Calculated properties

Q: What does r2SCAN meta-GGA give for a neutral Sc antisite on the Au site in tetragonal AuPdSc<sub>2</sub> (P4/mmm) (32-atom cell)?
A: The mean outward shift of the defect site's first shell of neighbours is 0.110 Å and the largest shift of a host atom is 0.240 Å.